Computed values

MgZnO2 (Cm) | DFT-PBEsol | enthalpy of formation: -2.10 eV atom⁻¹
trigonal titanium tantalum aluminum carbide (Ti3Ta3Al2C4) (No. 164) | DFT (LDA) (remark: doubtful: it includes the strain energy of another functional's geometry) | enthalpy of formation: -0.78 eV atom⁻¹
hexagonal titanium aluminum arsenide (Ti2AlAs3) (No. 187) | DFT-PBEsol | enthalpy of formation: -0.61 eV atom⁻¹
trigonal hafnium ruthenium bismuth arsenide (Hf3Ru3BiAs2) (No. 143) | MACE-MPA-0 (machine-learned potential) | enthalpy of formation: -0.54 eV atom⁻¹
Fe2CoNi (P4mm) | DFT-PBEsol | enthalpy of formation: 0.04 eV atom⁻¹
hexagonal WSTe (No. 186) | DFT-r2SCAN (remark: doubtful: it includes the strain energy of another functional's geometry) | enthalpy of formation: -0.41 eV atom⁻¹
tetragonal yttrium lanthanum nitride (YLaN2) (No. 123) | revPBE (remark: doubtful: it includes the strain energy of another functional's geometry) | enthalpy of formation: -1.28 eV atom⁻¹
rhombohedral lanthanum ruthenium aluminum oxide (La2RuAlO6) (No. 148) | DFT-PBE | enthalpy of formation: -2.70 eV atom⁻¹
Nb2AlC MAX phase | DFT-PBEsol | enthalpy of formation: -0.59 eV atom⁻¹
orthorhombic BaNiIn4 intermetallic (No. 51) | DFT-PBE | enthalpy of formation: -0.30 eV atom⁻¹
HgZnS2 (P-6m2) | DFT-PBE (remark: doubtful: it includes the strain energy of another functional's geometry) | enthalpy of formation: -0.28 eV atom⁻¹
tetragonal hafnium tungsten oxide (HfWO4) (No. 123) | revTPSS (remark: doubtful: it includes the strain energy of another functional's geometry) | enthalpy of formation: -2.40 eV atom⁻¹
ZrTiN2 (R-3m) | DFT-PBEsol (remark: doubtful: it includes the strain energy of another functional's geometry) | enthalpy of formation: -1.92 eV atom⁻¹
rhombohedral manganese iron gallium silicide (Mn3Fe3GaSi) (No. 160) | DFT-PBE (remark: doubtful) | enthalpy of formation: -0.19 eV atom⁻¹
rhombohedral TiReS2Se2 (No. 160) | optB88-vdW | enthalpy of formation: -0.80 eV atom⁻¹
tetragonal calcium hafnium zirconium oxide (Ca2HfZrO6) (No. 123) | SevenNet-l3i5+D3(BJ) (machine-learned potential) | enthalpy of formation: -3.23 eV atom⁻¹
orthorhombic ordered Zr0.8Ti0.2O2 (No. 71) | SevenNet-l3i5 (machine-learned potential) | enthalpy of formation: -3.16 eV atom⁻¹
orthorhombic ordered Sn0.75Si0.25O2 (No. 71) | DFT-PBE | enthalpy of formation: -1.78 eV atom⁻¹
trigonal Zn6SeTe5 (No. 156) | MACE-MPA-0 (machine-learned potential) | enthalpy of formation: -0.52 eV atom⁻¹
trigonal CuBiAsCl (No. 156) | PET-MAD-S 1.6+D3(BJ) (machine-learned potential) | enthalpy of formation: -0.29 eV atom⁻¹
ZrP2 (P6/mmm) | DFT-PBE (remark: doubtful: it includes the strain energy of another functional's geometry) | enthalpy of formation: -0.37 eV atom⁻¹
rhombohedral zirconium chloride (ZrCl) (No. 166) | DFT (LDA) (remark: doubtful: it includes the strain energy of another functional's geometry) | enthalpy of formation: -1.51 eV atom⁻¹; vs observed: formation enthalpy = -63 kcal/mol, or -1.37 eV/atom (single crystal, 298.15 K)
orthorhombic GeSiBi2Cl2 (No. 25) | PBE+D3(BJ) | enthalpy of formation: 0.02 eV atom⁻¹
cubic Ge5C3 (No. 215) | vdW-DF-C09 | enthalpy of formation: 0.63 eV atom⁻¹